Calculated properties

Within r²SCAN+rVV10, tetragonal Fe₂YB₂ (I4/mmm) is found to have a mean density of states in a window of roughly ±0.2 eV centred on EF of 0.489 states/eV per atom, a spin polarization near the Fermi level of -43.37 % and a max. atomic spin moment ms of 1.077 μB.

Within r²SCAN+D3(BJ), tetragonal MgLiCl₂ (P4/mmm) (at 10 GPa) is found to have a mean density of states in a window of roughly ±0.2 eV centred on EF of 0.423 states/eV per atom, a mean magnitude of the group velocity on the Fermi surface of 4.190 10⁵ m/s, a C11 of 159.5 GPa, a C12 of 52.91 GPa, a C13 of 9.01 GPa and a C33 of 141.6 GPa.